Computed values

| compound | space group | case | theory | result |
|---|---|---|---|---|
| ZrAgGa5 | P4/mmm | - | r²SCAN | density of states within about 0.2 eV of the Fermi level 0.354 states/eV per atom |
| D019 Ti$_3$In | P6$_3$/mmc | - | HSE | density of states within about 0.2 eV of the Fermi level 0.480 states/eV per atom |
| rhombohedral Zr$_2$ZnAl$_3$ | R-3m | - | r²SCAN+SOC | density of states within about 0.2 eV of the Fermi level 0.454 states/eV per atom |
| cubic ScAg$_4$Al | F-43m | with the lattice vectors of ScCu$_4$Al | LDA | density of states within about 0.2 eV of the Fermi level 0.262 states/eV per atom |
| tetragonal LaAuZn$_2$Ga | I4mm | - | PBEsol+D3 | density of states within about 0.2 eV of the Fermi level 0.518 states/eV per atom |
| tetragonal IrCu$_2$Ga | P4/mmm | - | LDA | density of states within about 0.2 eV of the Fermi level 0.279 states/eV per atom; mean Fermi velocity 6.256 10⁵ m/s |
| tetragonal TiNbPt$_6$ | P4/mmm | with the lattice vectors of TiNbRu$_6$ | r²SCAN | density of states within about 0.2 eV of the Fermi level 0.923 states/eV per atom |
| cubic Cs$_2$NaCaF$_6$ | Fm-3m | pressurized to 6 GPa | r²SCAN+D3(BJ) | density of states within about 0.2 eV of the Fermi level 1.777 states/eV per atom |
| tetragonal VZrCN | I4$_1$md | with the lattice vectors of VNbCN | HSE | density of states within about 0.2 eV of the Fermi level 0.398 states/eV per atom |
| SrZn2 | I41/amd | - | vdW-DF-C09 | density of states within about 0.2 eV of the Fermi level 0.704 states/eV per atom |
| trigonal nickel diselenide | P-3m1 | +2.4% biaxial strain in (0001), no Poisson relaxation | rVV10 | density of states within about 0.2 eV of the Fermi level 0.516 states/eV per atom; mean Fermi velocity 4.497 10⁵ m/s; energy relative to the unstrained cell 12.84 meV/atom; mean in-plane stress, positive in tension 4.313 GPa |
| tetragonal TaRuRhAl | I-4m2 | - | r²SCAN | density of states within about 0.2 eV of the Fermi level 0.297 states/eV per atom; mean Fermi velocity 5.934 10⁵ m/s; Drude plasma energy (mean over directions) 4.405 eV; Drude plasma energy (in the basal plane) 1.283 eV; Drude plasma energy (along c) 7.411 eV; resistivity times mean free path, ρλ (mean over directions) 15.89 10⁻¹⁶ Ω m² |
| orthorhombic Ca$_2$Pd$_2$In | Immm | - | SCAN+rVV10 | density of states within about 0.2 eV of the Fermi level 0.530 states/eV per atom |
| orthorhombic MgSc$_2$Pt$_2$ | Immm | - | GGA-PBEsol | density of states within about 0.2 eV of the Fermi level 0.731 states/eV per atom; shear modulus (Hill average) 41.07 GPa; Young's modulus (Hill average) 110.6 GPa; Drude plasma energy (mean over directions) 4.248 eV; resistivity times mean free path, ρλ (mean over directions) 11.90 10⁻¹⁶ Ω m²; Poisson's ratio (Hill average) 0.346 |
| tetragonal Ga$_2$PN | P4/mmm | +2.4% (001) biaxial strain | r²SCAN | density of states within about 0.2 eV of the Fermi level 0.456 states/eV per atom; mean Fermi velocity 4.837 10⁵ m/s; mean in-plane stress, positive in tension 5.614 GPa |
| tetragonal Nb$_4$C$_3$N | P4/mmm | with the lattice vectors of Hf$_4$C$_3$N | MS0 | density of states within about 0.2 eV of the Fermi level 0.431 states/eV per atom |